Calculated properties

- rhombohedral CHf2P (R-3m): PBEsol ΔEf -1.14 eV atom⁻¹
- NiCuAl (P3m1): r2SCAN ΔEf -0.13 eV atom⁻¹
- hexagonal intermetallic HfBe7 (P-6m2): r2SCAN (remark: doubtful: it includes the strain energy of another functional's geometry) ΔEf 0.29 eV atom⁻¹
- tetragonal intermetallic TaRuRhTi (P4mm): PBEsol ΔEf -0.55 eV atom⁻¹
- cubic CuZnN (copper zinc nitride) (F-43m): MACE-MPA-0 (machine-learned potential) ΔEf 0.48 eV atom⁻¹
- hexagonal intermetallic Ni3PdIn2 (P-6m2): MACE-MPA-0 (machine-learned potential) ΔEf -0.11 eV atom⁻¹
- tetragonal intermetallic IrCu (P4/mmm): r2SCAN ΔEf 0.27 eV atom⁻¹
- cubic intermetallic YPd2Sn (Fm-3m): LAK ΔEf -0.79 eV atom⁻¹
- hexagonal Zr2MoC (zirconium molybdenum carbide) (P6_3/mmc): RPBE (remark: doubtful: it includes the strain energy of another functional's geometry) ΔEf -0.20 eV atom⁻¹
- A15 V3Pt (Pm-3n): SevenNet-0 (machine-learned potential) ΔEf -0.44 eV atom⁻¹
- ScInN2 (R-3m): revPBE ΔEf -0.62 eV atom⁻¹
- InAuPdSn (P3m1): r2SCAN ΔEf -0.37 eV atom⁻¹